Computed values

r2SCAN gives InNiSc2 (space group P4/mmm, no. 123) a states at the Fermi level of 0.52 per eV per atom. r²SCAN+U gives CaO6PuSc (space group P-31c, no. 163) a formation energy of -3.00 eV/atom. r²SCAN+U+rVV10 gives CoMoO6Po (space group P21212, no. 18) a mean Bader basin volume (Co) of 9.7 Å³, a mean Bader basin volume (Mo) of 9.7 Å³, a mean Bader basin volume (Po) of 16.4 Å³ and a mean Bader basin volume (O) of 13.4 Å³. r2SCAN gives Li2Ag4P6O18·2H2O (space group P-1, no. 2) an electron mass (at 18° from [1−1−1]) of 0.56 m_e, an electron mass (at 21° from b) of 0.58 m_e and an electron mass (at 19° from [1−11]) of 0.68 m_e.